Simulation summary

CaMgAuIn in Cmc2_1, (0 1 0) slab, 5.2 Å film by r2SCAN meta-GGA → WF 2.87 eV
La2AsSe in P4/mmm, (1 1 0) slab, 12.1 Å film by r2SCAN meta-GGA (remark: doubtful) → WF 2.61 eV
LaIr2GaGe in P4/nmm, (1 0 0) slab, 10.5 Å film by DFT (PBEsol) → WF 3.87 eV
WPd3 in Pmmn, (100) surface, 6.8 Å film by r2SCAN meta-GGA → WF 5.03 eV
Sc2W2C3 in C2/m, (1 1 0) slab, 9.1 Å film by r2SCAN+SOC → WF 2.80 eV
IrPt2, (10-10) film, about 12 Å thick ({211} on the underlying cubic axes), with Pd for the outermost Pt by DFT-LDA → WF 5.29 eV
Pt8Sn in I4/mmm, (110) surface, 11.8 Å film by HSE06 hybrid DFT → WF 5.50 eV
CuAl3 in R-3m, (11-20) surface, 4.2 Å film by DFT-LDA → WF 4.28 eV
Ca5Ag in P4/mmm, (1 0 1) slab, 11.0 Å film by GAM → WF 2.74 eV
MgZr3Rh4 in R-3m, (11-20) surface, 6.8 Å film by DFT (PBEsol) → WF 4.14 eV
SrSc4Zn5 in P4/mmm, (110) surface, 9.6 Å film by DFT (PBEsol) → WF 3.51 eV
ThSi2-type USi2, (1 0 0) slab, 7.7 Å film by optB86b-vdW → WF 3.96 eV; vs measured: USi2 (phase not stated): work function = 3 eV (thermionic emission)
CrCu8 in I4/mmm, (0 0 1) slab, 5.4 Å film by HSE06 hybrid DFT → WF 4.32 eV
Ti5Rh4Pt in P4/mmm, (1 1 0) slab, 4.1 Å film by DFT-LDA → WF 3.99 eV
MgRh3In2 in P-3m1, (10-10) slab, 11.6 Å film by DFT-LDA → WF 4.43 eV
Ta3Nb4Rh, (110)-oriented slab, about 9 Å thick, with V for the outermost Nb by HISS (remark: doubtful) → WF 4.08 eV
Fr2TaCl6 in Fm-3m, (111) surface, 12.0 Å film by DFT (PBEsol) → WF 3.21 eV
In8Al, (100)-oriented slab, about 10 Å thick, with Pb for the outermost In by r2SCAN meta-GGA → WF 3.80 eV
BaRh2In in R-3m, (10-10) surface, 8.0 Å film by HSE06 hybrid DFT → WF 3.24 eV
Ta2NbCN2 in P3m1, (11-20) surface, 5.9 Å film by r2SCAN meta-GGA → WF 4.38 eV
Cu2TeCl6, neutral antisite copper on the tellurium sublattice in a sheet, 36-atom cell by r2SCAN meta-GGA → WF 6.31 eV
Mg2NiSi in P63/mmc, (11-20) surface, 8.2 Å film by r2SCAN meta-GGA → WF 4.10 eV
Hf2RuSi2 in C2/m, (0 1 0) slab, 8.0 Å film by r2SCAN meta-GGA → WF 4.39 eV
Ir2CoPt in P4mm, (1 1 0) slab, 3.8 Å film by vdW-DF2 → WF 5.82 eV
CoNiInSb in P2_1, (1 0 0) slab, 4.9 Å film by HSE06 hybrid DFT → WF 4.51 eV
GaAlBi2 in R3m, (11-20) surface, 6.7 Å film by r2SCAN meta-GGA → WF 4.44 eV
ZrNi5B2 in Immm, (1 0 0) slab, 5.1 Å film by HSE03 → WF 4.39 eV
PuRu in Pm-3m, (1 1 0) slab, 9.4 Å film by mBEEF (remark: doubtful) → WF 3.07 eV
B3N2As in I-4m2, (1 0 0) slab, 8.5 Å film by HSE06 hybrid DFT (remark: doubtful: the run may have ended in a false, metastable or unconverged electronic or spin state) → WF 4.13 eV
Mg2YAu in Cmcm, (1 1 0) slab, 12.1 Å film by DFT (PBEsol) → WF 3.81 eV
ScMnSi, (100)-oriented slab, about 8 Å thick (on the ordered crystal's own axes), with V for the outermost Mn by DFT (PBEsol) → WF 4.00 eV
Co2V2O7 in C2/m, (0 1 0) slab, 8.5 Å film by DFT (PBEsol) → WF 5.83 eV